r2SCAN ΔSCF run on monoclinic HfO2 (space group P21/c), C on O's site next to Y on Hf's site, charge +3, on the O site with 3 Hf at 2.04 to 2.14 Å, atom: O with 1 C at 1.29 Å, 1 Hf at 2.16 Å and 1 Y at 2.35 Å, 1.3 Å from the defect (remark: such values missed their lab check) finished: O 1s BE shift referenced to the same crystallographic site in the pristine host = 3.52 eV, O 1s XPS chemical shift vs. the mean of all oxygen sites in the defect-free crystal = 3.27 eV, O 1s initial-state CLS vs. the equivalent site in defect-free bulk = 3.18 eV, core-hole screening component of the oxygen 1s XPS chemical shift vs. the same crystallographic site in the defect-free crystal = 0.34 eV
r2SCAN ΔSCF on r2SCAN+rVV10 geometries run on hydroxylated α-Al2O3(0001), with 15.3 bridging OH per nm², O atom (bonded to W; accepting an H bond from O) of intact adsorbed WOCl4, coverage 0.73 per nm² (remark: not checked against measurements; a bond of the surface opens; less sure, as electrons probably drifted into a level that the hole pulls down) finished: EB(O 1s) − EB(O 1s, O bonded to W in WOCl₄ gas) = -3.22 eV, O 1s BE shift due to final-state effects, referenced to O bound to W in WOCl₄ vapor = -1.18 eV
LAK ΔSCF on r2SCAN geometries run on a-InGaZnO (In:Ga:Zn = 2:1:3), O atom (neighbours In at 2.05 Å (which has 5 O), Zn at 2.16 Å (5 O), In at 2.28 Å (6 O), In at 2.29 Å (6 O)), defect-free quenched configuration #6 (remark: not checked against measurements; a learned potential made the glass) finished: O 1s core-level binding energy shift relative to the O average in the defect-free film = -0.59 eV
LAK ΔSCF on r2SCAN geometries run on In-Ga-O in the amorphous phase (In:Ga at. ratio 1:5), O atom (neighbours Ga at 1.84 Å (which has 5 O), Ga at 1.87 Å (4 O), Ga at 1.97 Å (6 O)), defect-free quenched configuration #8 (remark: not checked against measurements; a learned potential made the glass) finished: O 1s core-level binding energy shift relative to the O average in the defect-free film = -0.10 eV
r2SCAN ΔSCF run on In-Zn-O in the amorphous phase (In:Zn at. ratio 5:1), O atom (of a hydroxyl; neighbours Zn at 1.96 Å (which has 4 O), In at 2.21 Å (6 O), In at 2.39 Å (6 O); H at 1.009 Å; 1.01 Å from the defect) at interstitial H (charge +1; as a hydroxyl; nearest metals Zn at 2.4 Å, In at 2.6 Å, In at 2.7 Å, In at 2.8 Å and Zn at 2.8 Å) (remark: a learned potential made the glass; without the cell's charged background, about 0.2 eV higher per unit of positive charge) finished: O 1s core-level binding energy shift relative to the O average in the defect-free film = 1.28 eV
LAK ΔSCF on r2SCAN geometries run on amorphous In-Ga-Zn oxide (In:Ga:Zn = 3:1:1), O atom (neighbours Ga at 1.89 Å (which has 4 O), Zn at 2.03 Å (4 O), In at 2.23 Å (5 O), In at 2.39 Å (6 O)), defect-free, quenched sample 5 (remark: not checked against measurements; a learned potential made the glass) finished: O 1s core-level binding energy shift relative to the O average in the defect-free film = 0.10 eV
HSE06 ΔSCF on r2SCAN geometries run on a-InGaZnO (In:Ga:Zn = 1:4:1), O atom (neighbours Ga at 1.82 Å (which has 4 O), Ga at 1.87 Å (5 O), Zn at 1.94 Å (4 O)), defect-free quenched configuration #6 (remark: not checked against measurements; a learned potential made the glass) finished: O 1s core-level binding energy shift relative to the O average in the defect-free film = -0.27 eV
PBEsol ΔSCF on r2SCAN+rVV10 geometries run on bare (111) surface of cubic bixbyite Y₂O₃, O atom (bonded to C, and to Y of the surface) of intact adsorbed HCOOH, at a coverage of 0.52/nm² (remark: not checked against measurements; at best metastable, as a reacted form is lower) finished: EB(O 1s) − EB(O 1s, O bonded to C in HCOOH gas) = -3.51 eV
HSE06 ΔSCF on r2SCAN geometries run on Ga-Zn-O in the amorphous phase (Ga:Zn at. ratio 2:1), O atom (neighbours Ga at 1.81 Å (which has 4 O), Ga at 1.87 Å (4 O), Ga at 1.95 Å (5 O); 3.78 Å from the defect) at an O vacancy holding one H (charge -1; as H on metal; the missing O was bonded to 2 Ga and 1 Zn; nearest metals Zn at 1.8 Å, Ga at 1.8 Å, Ga at 2.4 Å, Ga at 3.0 Å and Ga at 3.2 Å) (remark: not checked against measurements; a learned potential made the glass; it may ionize in a larger cell; metals trap two of the electrons; without the cell's charged background, about 0.2 eV higher per unit of positive charge) finished: O 1s core-level binding energy shift relative to the O average in the defect-free film = 0.21 eV
LAK ΔSCF on r2SCAN geometries run on In-Ga-O in the amorphous phase (In:Ga at. ratio 2:1), O atom (neighbours In at 2.09 Å (which has 5 O), In at 2.12 Å (5 O), Ga at 2.16 Å (5 O), In at 2.21 Å (5 O); 2.86 Å from the defect) at interstitial H (charge -1; as H on metal; nearest metals In at 2.0 Å, In at 2.0 Å, Ga at 3.0 Å, Ga at 3.2 Å and In at 3.5 Å) (remark: not checked against measurements; a learned potential made the glass; usually not the lowest form at this charge; includes a lasting rearrangement of the glass; without the cell's charged background, about 0.2 eV higher per unit of positive charge) finished: O 1s core-level binding energy shift relative to the O average in the defect-free film = 0.26 eV
HSE06 ΔSCF run on bilayer of a-HfO₂ on top of a-In₃GaZn₂O₈, O atom (bonded to 2 Al at 1.78 to 1.82 Å and 1 Zn at 1.88 Å; bonded to the added Al; 1.2 Å into the amorphous HfO2 from the interface) at an O vacancy with 2 Al in place of 2 Hf beside it (charge 0; 1.1 Å into the amorphous HfO2 from the interface) in a stack (remark: atoms' shifts narrowly missed their lab check; one small model of the interface; includes a wider rearrangement of the stack; atoms move off their sites) finished: O 1s core-level shift relative to the same atom in the defect-free structure = -0.16 eV
r2SCAN ΔSCF on r2SCAN+rVV10 geometries run on bare (010) surface of NiSi (space group Pnma, b < a and b < c), O atom (bonded to C and Si; one of 2 alike) of intact adsorbed Si(OEt)4, at a coverage of 0.44/nm² (remark: not checked against measurements; the thin slab distorts; the surface is metastable, as it has a lower form) finished: core-level O 1s binding-energy shift (relative to O bonded to C and Si in gaseous Si(OEt)4, after adding the adsorbate-free surface's work function) = 1.01 eV, initial-state part of the O 1s shift (relative to O bonded to C and Si in gaseous Si(OEt)4, after adding the adsorbate-free surface's work function) = 2.43 eV, final-state (screening) part of the O 1s shift (relative to O bonded to C and Si in gaseous Si(OEt)4, after adding the adsorbate-free surface's work function) = -1.42 eV
HSE06 ΔSCF on r2SCAN geometries run on hexagonal lanthanum oxide (space group P3̄m1, no. 164), vacancy–yttrium defect pair (VO–YLa), charge 0, on the O site with 6 La at 2.73 Å, atom: O with 5 La at 2.68 to 2.75 Å and 1 Y at 2.80 Å, 2.8 Å from the defect (remark: such values missed their lab check) finished: O 1s BE shift referenced to the same crystallographic site in the pristine host = -0.08 eV, O 1s XPS chemical shift vs. the mean of all oxygen sites in the defect-free crystal = -0.34 eV
r2SCAN ΔSCF on r2SCAN+rVV10 geometries run on α-cristobalite SiO₂(101) slab with single (Q3) silanols at a coverage of 4.9 nm⁻², O atom (in C4H10InO3; bonded to O and In; accepting an H bond from O) of the adsorbed product of the step O-InEt2* + O3 → O-InEt(OOOEt)* (earlier: InEt3 binds at O-H and loses Et as C2H6), at a coverage of 0.61/nm² (remark: not checked against measurements; the product may have lower forms) finished: BE(O 1s) − BE(O 1s, O bonded to O in O₃ gas) = -3.97 eV, O 1s core-level shift in the initial-state approximation (referenced to O bonded to O in gas-phase O₃) = -1.94 eV, core-hole relaxation part of ΔEB(O 1s) w.r.t. O bound to a neighbouring O in gas-phase O₃ = -2.03 eV
LAK ΔSCF on r2SCAN geometries run on a-InGaZnO (In:Ga:Zn = 1:3:6), O atom (neighbours Ga at 1.83 Å (which has 4 O), Zn at 1.85 Å (3 O), Zn at 2.01 Å (4 O); 2.59 Å from the defect) at an O vacancy (charge 0; the missing O was bonded to 2 Ga and 1 Zn; nearest metals Ga at 1.5 Å, Ga at 1.6 Å, Zn at 2.4 Å, Ga at 3.3 Å and Zn at 3.5 Å) (remark: not checked against measurements; a learned potential made the glass) finished: O 1s core-level binding energy shift relative to the O average in the defect-free film = 0.02 eV
r2SCAN ΔSCF run on amorphous HfO2 and amorphous SiO2 between TiN(001) electrodes with 1.7 more O per nm², O atom (bonded to 3 Hf at 1.98 to 2.45 Å; 2.7 Å from the defect's centre; 2.6 Å into the amorphous HfO2 from the electrode's outer plane) at a Ti vacancy (in the electrode's outer plane against the amorphous HfO2) in a stack (remark: atoms' shifts narrowly missed their lab check; one small model of the interface; the stack has a lower, rebuilt form; the shift's zero is unsure by a few tenths of an eV) finished: O 1s core-level shift (CLS) referenced to the average binding energy 3 to 5.5 Å from the metal in amorphous HfO₂ with the defect absent = -0.94 eV